At the HSE06 ΔSCF on r2SCAN geometries level, an In atom (with a share of the trapped electrons; neighbours O at 2.23, 2.24 and 2.33 Å; nearest metal Zn at 3.00 Å; 2.3 Å from the defect) at an O vacancy holding one H (charge -1; as H on metal; the missing O was bonded to 3 In and 1 Ga; nearest metals Ga at 2.3 Å, In at 2.3 Å, In at 2.4 Å, In at 2.5 Å and Zn at 3.1 Å) in amorphous 1:2:1 indium-gallium-zinc oxide (remark: not checked against measurements; a learned potential made the glass; it may ionize in a larger cell; metals trap two of the electrons, and in HSE06 such forms are almost never as stable as charge +1; includes a lasting rearrangement of the glass; without the cell's charged background, about 0.2 eV higher per unit of positive charge) shows a ΔE_B(In 3d) with respect to the pristine-film In average of -0.70 eV. At the HSE06+rVV10 on r2SCAN+rVV10 geometries level, one W atom on free-standing pristine monolayer h-BN (remark: not checked against measurements; assumes that the spin changes freely) shows a through-plane migration barrier across the sheet from the landing site of 4.70 eV. At the binary-encounter-Bethe (BEB) theory on Hartree-Fock orbitals with an ωB97M-V threshold level, gaseous Ti(OtBu)2 (name: bis(tert-butoxo)titanium) (remark: not checked against measurements; Hartree-Fock's electronic state may differ from DFT's) shows an electron-impact ionization rate constant (Maxwellian EEDF, T_e = 2 eV) of 8.8e-16 m³/s, an electron-impact ionization rate constant (Maxwellian EEDF, T_e = 3 eV) of 5.4e-15 m³/s, an electron-impact ionization rate constant (Maxwellian EEDF, T_e = 5 eV) of 3.3e-14 m³/s and an electron-impact ionization rate constant (Maxwellian EEDF, T_e = 10 eV) of 1.8e-13 m³/s. According to RPBE//rev-vdW-DF2, the reaction C2H6* → 2 CH3* on Mo/N-terminated β-Mo2N(001) (remark: not checked against measurements) has a Δ_rE for separately adsorbed species of 0.38 eV. According to ωB97M-V/SMD//B3LYP-D4, hydrolytic Si–N scission mediated by aqueous HF in a SiF3-NHSiH3 cluster representing silicon nitride (3 further explicit waters, etchant at 1 mol/L, associative path) (remark: this method missed its lab check) has an electronic energy change on forming the reactant complex from the isolated reactants of -26.3 kJ/mol, an electronic energy of the first intermediate (adduct) relative to the separated reactants of -47.6 kJ/mol, an electronic energy of the second saddle point (4 H transferred) relative to the separated-reactant asymptote of -34.8 kJ/mol, an electronic energy of the adduct intermediate IM2 with respect to the separated reactants of -78.9 kJ/mol and a ΔE_elec of the product complex vs. separated reactants of -108.7 kJ/mol. At the harmonic transition-state theory on r2SCAN+rVV10//rev-vdW-DF2 level, the reaction Si2H6* → 2 SiH3* on Mo(110) precovered with 4.5 N(CH3)2 per nm² (1.12 nm² cell) (remark: the same calculation in rev-vdW-DF2 missed its lab check on clean surfaces' barriers; it may split as it lands; only an estimate, as no saddle converged) shows a log₁₀ of the forward rate constant k_f (s⁻¹) at 200 °C of 2.5, a log₁₀ of the forward rate constant k_f (s⁻¹) at 300 °C of 3.7 and a log₁₀ of the forward rate constant k_f (s⁻¹) at 400 °C of 4.6. According to transition-state theory with Eckart tunneling on CCSD(T)//ωB97X-D3(BJ), the gas-phase insertion pathway from GeH4 + GeH2 to GeH3GeH3 (remark: the same calculation in ωB97M-V missed its lab check on rates; part of the path wasn't followed, so the barrier may be higher; overstated, as the saddle lies below the reactants; may be far slower at low pressure; its basis overbinds saddles with such heavy atoms, so the barrier is probably too low) has a log10 k at 100 °C (high-pressure limit, k in cm³ molecule⁻¹ s⁻¹) of -9.9, a log10 k at 200 °C (high-pressure limit, k in cm³ molecule⁻¹ s⁻¹) of -10.4, a log10 k at 300 °C (high-pressure limit, k in cm³ molecule⁻¹ s⁻¹) of -10.7 and a log10 k at 400 °C (high-pressure limit, k in cm³ molecule⁻¹ s⁻¹) of -10.9. At the r2SCAN with HSE06 band edges level, Pd on Hf's site in HfO2 (Pca21) shows a lowest stable net charge of -4 e.